First-principles data

P21/c Hf0.5Zr0.5O2 with 6.25% of the cations replaced by La, charge-balanced by O vacancies at 1.56% site concentration, on a (111) polar-phase template at +1% epitaxial strain, in its own energetically favored orientation, one Hf15Zr15La2O63 quasirandom configuration; HSE06 on r2SCAN+rVV10 geometries (remark: not checked against measurements); energy relative to the polar orthorhombic Pca2_1 film: 38.7 meV per formula unit
tetragonal (P42/nmc) Hf0.5Zr0.5O2 with Ce on 6.25% of the cation sites, clamped to the polar phase's (111) plane at +3% biaxial strain, in its own lowest orientation, one quasi-random Hf15Zr15Ce2O64 cell; r2SCAN+rVV10 (remark: this method missed its lab check; the tetragonal cell is distorted, and is tetragonal only on average); energy relative to the polar orthorhombic Pca2_1 film: -0.6 meV per formula unit
monoclinic (P21/c) ZrO2 with Ba on 3.12% of the cation sites and compensating vacancies on 1.56% of the O sites, clamped to the polar phase's (001) plane at -1% biaxial strain, in its own lowest orientation, one quasi-random Zr31BaO63 cell; LDA (remark: not checked against measurements); energy relative to the polar orthorhombic Pca2_1 film: -16.4 meV per formula unit
Pca2₁ HfO2, epitaxial constraint: polar phase (111), biaxial strain -3%, orientation chosen by lowest energy for this phase; r²SCAN (remark: not checked against measurements); energy relative to the polar orthorhombic Pca2_1 film: -1.0 meV per formula unit
Y-doped tetragonal (P42/nmc) Hf0.5Zr0.5O2 with Y on 6.25% of cation sites and compensating vacancies on 1.56% of O sites, on a (111) polar-phase template at 0% epitaxial strain, in its own energetically favored orientation, one Hf15Zr15Y2O63 quasirandom configuration; r2SCAN+rVV10 (remark: this method missed its lab check); energy relative to the polar orthorhombic Pca2_1 film: 21.4 meV per formula unit
Mg-doped tetragonal (P42/nmc) HfO2 with Mg on 3.12% of cation sites and compensating vacancies on 1.56% of O sites, on a (001) polar-phase template at -1% epitaxial strain, in its own energetically favored orientation, one Hf31MgO63 quasirandom configuration; PBEsol (remark: the same calculation in r2SCAN+rVV10 missed its lab check; the tetragonal cell is distorted, and is tetragonal only on average); energy relative to the polar orthorhombic Pca2_1 film: 50.1 meV per formula unit
aluminum-doped HfO2 in the polar Pca2_1 phase, Al on 6.25% of cation sites with compensating V_O on 1.56% of O sites, on a (001) polar-phase template at -2% epitaxial strain, in its own energetically favored orientation, one Hf30Al2O63 quasirandom configuration; r2SCAN+rVV10 (remark: not checked against measurements); energy relative to the polar orthorhombic Pca2_1 film: -18.4 meV per formula unit
monoclinic (P21/c) HfO2 with Ca on 3.12% of the cation sites and compensating vacancies on 1.56% of the O sites, clamped to the polar phase's (111) plane at +2% biaxial strain, in its own lowest orientation, one quasi-random Hf31CaO63 cell; HSE06 on r2SCAN+rVV10 geometries (remark: not checked against measurements); energy relative to the polar orthorhombic Pca2_1 film: 1.2 meV per formula unit
Ce-doped Pbcn HfO2 (6.25 cat.% Ce), on a (001) polar-phase template at -2% epitaxial strain, in its own energetically favored orientation, one Hf30Ce2O64 quasirandom configuration; r²SCAN (remark: not checked against measurements); energy relative to the polar orthorhombic Pca2_1 film: -11.5 meV per formula unit
calcium-doped ZrO2 in the polar Pca2_1 phase, Ca on 3.12% of cation sites with compensating V_O on 1.56% of O sites, on a (001) polar-phase template at -1% epitaxial strain, in its own energetically favored orientation, one Zr31CaO63 quasirandom configuration; PBEsol (remark: not checked against measurements); energy relative to the polar orthorhombic Pca2_1 film: 0.0 meV per formula unit
antipolar orthorhombic (Pbca) ZrO2 with Sc on 6.25% of the cation sites and compensating vacancies on 1.56% of the O sites, clamped to the polar phase's (111) plane at -3% biaxial strain, in its own lowest orientation, one quasi-random Zr30Sc2O63 cell; r²SCAN (remark: not checked against measurements); energy relative to the polar orthorhombic Pca2_1 film: -13.9 meV per formula unit
Ca-doped tetragonal (P42/nmc) Hf0.5Zr0.5O2 with Ca on 3.12% of cation sites and compensating vacancies on 1.56% of O sites, on a (111) polar-phase template at +1% epitaxial strain, in its own energetically favored orientation, one Zr16Hf15CaO63 quasirandom configuration; r²SCAN (remark: the same calculation in r2SCAN+rVV10 missed its lab check); energy relative to the polar orthorhombic Pca2_1 film: 32.3 meV per formula unit
gadolinium-doped ZrO2 in the polar Pca2_1 phase, Gd on 6.25% of cation sites with compensating V_O on 1.56% of O sites, on a (001) polar-phase template at -1% epitaxial strain, in its own energetically favored orientation, one Zr30Gd2O63 quasirandom configuration; r2SCAN+rVV10 (remark: not checked against measurements); energy relative to the polar orthorhombic Pca2_1 film: 0.0 meV per formula unit
ZrO2 in the antipolar Pbca structure with a cation-site Ge doping level of 6.25%, on a (001) polar-phase template at +2% epitaxial strain, in its own energetically favored orientation, one Zr30Ge2O64 quasirandom configuration; r2SCAN+rVV10 (remark: not checked against measurements); energy relative to the polar orthorhombic Pca2_1 film: 35.1 meV per formula unit
HfO2 in the tetragonal P42/nmc phase with 6.25% silicon substitution on the cation sublattice, on a (111) polar-phase template at -1% epitaxial strain, in its own energetically favored orientation, one Hf30Si2O64 quasirandom configuration; PBEsol (remark: the same calculation in r2SCAN+rVV10 missed its lab check; the tetragonal cell is distorted, and is tetragonal only on average); energy relative to the polar orthorhombic Pca2_1 film: -25.3 meV per formula unit
P21/c Hf0.5Zr0.5O2 with 3.12% of the cations replaced by Mg, charge-balanced by O vacancies at 1.56% site concentration, on a (111) polar-phase template at 0% epitaxial strain, in its own energetically favored orientation, one Zr16Hf15MgO63 quasirandom configuration; PBEsol (remark: not checked against measurements; the monoclinic phase is strongly distorted); energy relative to the polar orthorhombic Pca2_1 film: 37.3 meV per formula unit